DFT results

Within HSE06@PBE, a (100) film of Ga2Al2P3Cl3 (about 10 Å thick (on the ordered crystal's own axes), with Sb for the outermost P) is found to have a conduction band minimum below the vacuum level of 3.44 eV.
Within rSCAN, a sheet of InBiSb2Te6 (remark: doubtful) is found to have a conduction band minimum below the vacuum level of 4.85 eV.
a SrSbBr(100) slab (space group Fdd2) (4.9-Å-thick slab) was studied in PBE (remark: doubtful: the cells may differ in a second way, such as a distortion that only some of them made, so their differences needn't come from the stated change), where its conduction band minimum below the vacuum level equals 3.61 eV.
Within PBEsol, a Ca2NCl(11-20) slab (space group R-3m) (7.2-Å-thick slab) is found to have a conduction band minimum below the vacuum level of 1.63 eV.
Within HSE06@PBE, an isolated sheet of HfSSe (space group P2/m) (number of layers: 2) is found to have a conduction band minimum below the vacuum level of 4.89 eV.
a Pb3Se2Te(010) slab (space group C2/c) (13.2-Å-thick slab) was studied in PBEsol, where its conduction band minimum below the vacuum level equals 4.14 eV.
The (11-20) surface of CuPt-ordered InGaP2 (space group R3m) (8.1 Å film) was studied in HSE06@PBE, where its conduction band minimum below the vacuum level equals 3.66 eV.
Within PBEsol, the (100) surface of Mg4CdS5 (space group I-4m2) (4.0 Å film) is found to have a conduction band minimum below the vacuum level of 3.36 eV.
An isolated sheet of GaS (space group P-6m2) (number of layers: 4) was studied in LDA, where its conduction band minimum below the vacuum level equals 4.03 eV.
Within rVV10, a sheet of WMoTe4 (space group Cm) (4 layers) (remark: doubtful) is found to have a conduction band minimum below the vacuum level of 4.11 eV.
An isolated sheet of W2SSe3 (space group C2/m) (1L) was studied in r²SCAN+D3(BJ) (remark: doubtful), where its conduction band minimum below the vacuum level equals 3.54 eV.
Within PBEsol, a Cs2SeBr6(111) slab (space group Fm-3m) (18.5-Å-thick slab) is found to have a conduction band minimum below the vacuum level of 4.27 eV.
Within WC, the (11-20) surface of MgCd4Se3Te2 (space group R3m) (4.4 Å film) is found to have a conduction band minimum below the vacuum level of 3.38 eV.
an Al3NP2(11-20) slab (space group P3m1) (3.6-Å-thick slab) was studied in PBEsol, where its conduction band minimum below the vacuum level equals 3.90 eV.
a RbKGeF6(11-20) slab (space group P3m1) (11.7-Å-thick slab) was studied in HSE06@PBE, where its conduction band minimum below the vacuum level equals 2.11 eV.
Within HSE06@PBE, a MgZnTe2(11-20) slab (space group P3m1) (6.7-Å-thick slab) is found to have a conduction band minimum below the vacuum level of 3.05 eV.
A (010)-oriented surface of alumotantite (AlTaO4) (17.1-Å-thick slab) was studied in PBE0@PBE, where its conduction band minimum below the vacuum level equals 2.77 eV.
Within PBE, a Mg4GaBi(11-20) slab (space group R-3m) (4.7-Å-thick slab) is found to have a conduction band minimum below the vacuum level of 3.04 eV.
a cubic AlP(110) slab (9.7-Å-thick slab) was studied in PBE+D3(BJ), where its conduction band minimum below the vacuum level equals 4.72 eV.
Within LDA, the (110) surface of Ba2S3 (space group I41md) (8.3 Å film) is found to have a conduction band minimum below the vacuum level of 2.60 eV.
The (11-20) surface of Sn2CGe (space group R3m) (3.9 Å film) was studied in PBEsol, where its conduction band minimum below the vacuum level equals 4.09 eV.
A slab cut parallel to the (11-20) plane of MgZn4S5 (thickness t ≈ 8 Å (ordered-cell indices), Se substitution at the outermost S sites) was studied in revPBE, where its conduction band minimum below the vacuum level equals 3.39 eV.
Within PBEsol, a NbVN2(11-20) slab (space group P3m1) (6.1-Å-thick slab) is found to have a conduction band minimum below the vacuum level of 4.21 eV.
An isolated sheet of InTe (space group R3m) (number of layers: 3) was studied in SCAN (remark: doubtful), where its conduction band minimum below the vacuum level equals 4.22 eV.
Within PBEsol, an isolated sheet of WMoSe4 is found to have a conduction band minimum below the vacuum level of 3.70 eV.
The (11-20) surface of MgY2C2 (space group P-6m2) (7.5 Å film) was studied in PBEsol, where its conduction band minimum below the vacuum level equals 2.81 eV.
Within PBE, a GaAl3PAs3(11-20) slab (space group R3m) (8.0-Å-thick slab) is found to have a conduction band minimum below the vacuum level of 4.16 eV.
Within HSE06, a hexagonal CdSe(11-20) slab (8.6-Å-thick slab) is found to have a conduction band minimum below the vacuum level of 3.91 eV. In experiments on CdSe (hexagonal, P63mc), the electron affinity is 4.95 eV.
Within HSE06@PBE, a slab cut parallel to the (010) plane of ZrO2 (thickness ≈ 8 Å, W substituted for the outermost Zr) is found to have a conduction band minimum below the vacuum level of 3.37 eV.
A slab cut parallel to the (001) plane of TiO2 (thickness ≈ 9 Å, S substituted for the outermost O) was studied in r2SCAN, where its conduction band minimum below the vacuum level equals 5.16 eV.
Within PBE, a 2H-AlN(11-20) slab (6.3-Å-thick slab) is found to have a conduction band minimum below the vacuum level of 3.06 eV. In the lab, AlN (wurtzite, P63mc) shows an electron affinity of 1.9 eV (298 K).
The (110) surface of β-HgS (space group F-43m) (16.7 Å film) was studied in PBEsol, where its conduction band minimum below the vacuum level equals 5.26 eV.